Simulation summary

Within rev-vdW-DF2, CNH* → CN* + H* on the Mo/N-terminated β-Mo2N(001) surface (remark: not checked against measurements; the program warned about an electronic state) is found to have a reaction energy for separately adsorbed reactants and products of -0.26 eV.
The reaction [C4H12NSi]* + Ru(tmm)(CO)3 → [C4H12NSi]Ru(tmm)(CO)2* + CO (Ru(tmm)(CO)3 = tricarbonyl(trimethylenemethane)ruthenium) at a full inhibitor layer of bis(dimethylamino)dimethylsilane (bound by SiMe2(NMe2)2 + H* → SiC4H12N* + C2H7N; 2.0 per nm²) on β-Si3N4(0001) with 6.0 OH and 6.0 NH per nm² (1.50 nm² cell) was studied in HSE06-D3(BJ)//r2SCAN+rVV10 (remark: not checked against measurements; the slab has a lower form), where its reaction energy from the separated reactants to the adsorbed products equals 0.74 eV and its reaction energy from the separated reactants to the separated products equals 0.88 eV.
Within RPBE//rev-vdW-DF2, the adsorbate reaction HI* + Cl* ⟶ HCl* + I* on the (0001) surface of cobalt (remark: not checked against measurements) is found to have a reaction energy for separately adsorbed reactants and products of -0.42 eV.
the dissociation of adsorbed MoI into adsorbed Mo and I on Mo(110) was studied in r2SCAN+rVV10//rev-vdW-DF2 (remark: this method puts whole depositions too far uphill), where its reaction energy for separately adsorbed reactants and products equals -0.11 eV.